First-principles data

DFT-r2SCAN predicts that Mo2Sr3N6 in Imm2 has a mean Bader basin volume (Sr) of 17.4 Å³, a mean Bader basin volume (Mo) of 12.0 Å³ and a mean Bader basin volume (N) of 16.6 Å³.
DFT-r2SCAN predicts that GaInCa2S5 in Cmc21 has a hole mass (along c) of 0.90 m_e, a hole mass (along a) of 3.3 m_e and a hole mass (along b) of 7.0 m_e.